Task: estimate the B3LYP-D4/C-PCM result for the second intermediate in the aqueous cleavage of the Ge-N bond of Ge(OH)3-NHGeH3 (a cluster model of germanium oxynitride) by acid hydrolysis with H3O⁺ (3 further explicit waters, etchant at 1 mol/L, associative path; at this point: adduct).
Answer: interatomic distance r(Ge-N) for the bond to the departing group 2.051 Å

Task: estimate the ωB97X-D3(BJ) result for gaseous Ge(NH2)2 (name: diamidogermanium).
Answer: r(Ge-N) (center to ligand) 1.827 Å and angle subtended at Ge by two N atoms 97 degrees

Q: What does ωB97X-D3(BJ) give for gaseous Ge(NMe2)3⁺ (singlet, cation of: tris(dimethylamido)germanium)?
A: The r(Ge-N) (center to ligand) is 1.753 Å and the angle subtended at Ge by two N atoms is 120 degrees.

Q: What does PBE0-D3(BJ) give for gaseous Ge(NMe2)3?
A: The Ge-N bond length (central atom to ligand) is 1.858 Å, the partial charge on the central Ge from IAO population analysis is 0.80 e and the atoms-in-molecules (AIM) charge of the central Ge atom is 1.46 e.

Q: What does B3LYP-D4/C-PCM give for the first transition state in the aqueous cleavage of the Ge-N bond of Ge(OH)3-NHGe(OH)3 (a cluster model of the oxidised surface of a nitride of Ge) by OH⁻ (3 further explicit waters, etchant at 1 mol/L, associative path; at this point: Ge-O forms and H transfer)?
A: The interatomic distance r(Ge-N) for the bond to the departing group is 1.841 Å, the abs(ν_imag) is 631 cm⁻¹, the length of the forming Ge–O bond is 2.074 Å and the attack angle relative to the bond to the leaving group is 90 degrees.

Task: estimate the B3LYP-D4/C-PCM result for the first transition state in the aqueous cleavage of the Ge-N bond of Ge(OH)3-NHGe(OH)3 (a cluster model of the oxidised surface of a nitride of Ge) by HF2⁻ (3 further explicit waters, etchant at 1 mol/L, associative path; at this point: Ge-F forms).
Answer: interatomic distance r(Ge-N) for the bond to the departing group 1.810 Å, abs(ν_imag) 106 cm⁻¹, length of the forming Ge–F bond 2.460 Å and attack angle relative to the bond to the leaving group 79 degrees

Q: What does B3LYP-D4/C-PCM give for the second intermediate in the aqueous cleavage of the Ge-N bond of Ge(OH)3-NH2 (a cluster model of the oxidised surface of a nitride of Ge) by acid hydrolysis with H3O⁺ (3 further explicit waters, etchant at 1 mol/L, associative path; at this point: adduct)?
A: The interatomic distance r(Ge-N) for the bond to the departing group is 2.053 Å.

Q: What does B3LYP-D4/C-PCM give for the second intermediate in the aqueous cleavage of the Ge-N bond of Ge(OH)3-NHGe(OH)3 (a cluster model of the oxidised surface of a nitride of Ge) by water (3 further explicit waters, in pure water, associative path; at this point: adduct)?
A: The interatomic distance r(Ge-N) for the bond to the departing group is 2.095 Å.

Q: What does B3LYP-D4/C-PCM give for the second transition state in the aqueous cleavage of the Ge-N bond of Ge(OH)3-NHGe(OH)3 (a cluster model of the oxidised surface of a nitride of Ge) by HF with H3O⁺ (3 further explicit waters, etchant at 1 mol/L, its parts already together, associative path; at this point: Ge-N breaks)?
A: The interatomic distance r(Ge-N) for the bond to the departing group is 3.037 Å and the abs(ν_imag) is 82 cm⁻¹.

Task: estimate the B3LYP-D4/C-PCM result for the first transition state in the aqueous cleavage of the Ge-N bond of Ge(OH)3-NHGe(OH)3 (a cluster model of the oxidised surface of a nitride of Ge) by H3PO4 (3 further explicit waters, etchant at 1 mol/L, associative path; at this point: Ge-O forms).
Answer: interatomic distance r(Ge-N) for the bond to the departing group 1.923 Å, abs(ν_imag) 43 cm⁻¹, length of the forming Ge–O bond 2.801 Å and attack angle relative to the bond to the leaving group 74 degrees